Relaxed structures from a DFT study of the aqueous oxidation of the Ga-P bond of Ga(OH)2(H2O)-PH2 (a cluster model of GaP) by H2O2; 1 further explicit water, multistep oxidation

They can include metastable forms and fragments. Learned potentials proposed many of the starting structures.

The reactants' complex (1 Ga, 10 H, 6 O and 1 P atoms, singlet), relaxed in B3LYP-D4 in a continuum of water:
18
pbc="F F F"
O -0.364 -1.661 0.116
Ga -0.345 0.083 1.154
O -1.342 1.051 -0.095
O 1.371 0.741 0.844
P -1.046 -0.423 3.316
O 0.044 -0.836 -2.354
O -0.913 0.224 -2.563
O 2.223 0.462 -1.665
H 0.295 -2.321 0.387
H -2.289 1.035 0.108
H -0.21 -1.469 -0.862
H 2.007 0.452 1.515
H -2.424 -0.441 2.964
H -1.057 0.939 3.726
H 0.908 -0.337 -2.202
H -1.11 0.545 -1.625
H 2.298 1.348 -2.052
H 1.957 0.609 -0.711

The products' complex (1 Ga, 10 H, 6 O and 1 P atoms, singlet), relaxed in B3LYP-D4 in a continuum of water:
18
pbc="F F F"
O 1.127 -2.754 1.419
Ga 0.276 -1.405 0.511
O 0.689 -1.396 -1.287
O -1.532 -1.162 0.806
P 1.511 1.559 0.681
O 0.938 0.26 1.244
O -2.216 1.258 -0.19
O -0.267 1.033 -2.218
H 0.806 -2.829 2.331
H 1.616 -1.623 -1.453
H -2.061 -1.906 0.481
H -2.048 0.352 0.182
H 2.287 1.37 -0.47
H 2.34 2.171 1.629
H 0.522 2.493 0.35
H -3.133 1.239 -0.502
H -0.98 1.172 -1.557
H 0.124 0.167 -1.958

An intermediate (1 Ga, 10 H, 6 O and 1 P atoms, singlet), relaxed in B3LYP-D4 in a continuum of water:
18
pbc="F F F"
O -0.048 -1.422 -1.193
Ga 0.768 -0.645 0.467
O -0.748 -0.504 1.536
O -1.075 0.594 -2.423
P 2.643 -1.846 1.157
O 0.194 1.979 -0.482
O 1.272 1.126 -0.001
O -1.42 2.063 1.666
H 0.589 -1.885 -1.763
H -1.388 -1.216 1.389
H -0.502 -0.706 -1.762
H -2.038 0.656 -2.325
H 1.96 -3.093 1.103
H 3.171 -1.957 -0.159
H -0.698 1.212 -1.742
H -0.369 2.132 0.329
H -1.04 2.433 2.477
H -1.269 1.079 1.727

An intermediate (1 Ga, 10 H, 6 O and 1 P atoms, singlet), relaxed in B3LYP-D4 in a continuum of water:
18
pbc="F F F"
O 0.322 -1.286 0.713
Ga 0.201 0.207 -0.406
O 0.936 0.162 -2.104
O -1.634 -0.392 -1.127
P 2.286 1.414 0.747
O -0.58 1.809 0.297
O -2.026 1.903 0.128
O -1.859 -2.716 0.19
H 1.232 -1.563 0.895
H 1.865 0.435 -2.116
H -2.244 0.296 -0.779
H -1.905 -1.264 -0.727
H 3.54 0.77 0.695
H 2.201 1.646 2.135
H 2.668 2.7 0.313
H -2.351 1.769 1.036
H -0.96 -2.393 0.473
H -1.693 -3.495 -0.363

An intermediate (1 Ga, 10 H, 6 O and 1 P atoms, singlet), relaxed in B3LYP-D4 in a continuum of water:
18
pbc="F F F"
O -1.426 0.08 -0.805
Ga -0.462 -1.217 0.102
O 0.978 -1.632 -1.011
O -0.31 2.347 -1.654
P -1.419 -2.782 1.532
O 0.827 -0.044 1.262
O 2.193 -0.403 0.968
O 0.797 2.446 0.779
H -2.307 0.215 -0.424
H 1.153 -2.584 -1.05
H 0.304 2.131 -2.372
H -0.746 1.482 -1.411
H -2.543 -1.959 1.823
H -2.068 -3.469 0.468
H 0.802 0.978 1.063
H 2.058 -0.911 0.113
H 0.472 2.517 -0.161
H 1.697 2.807 0.778
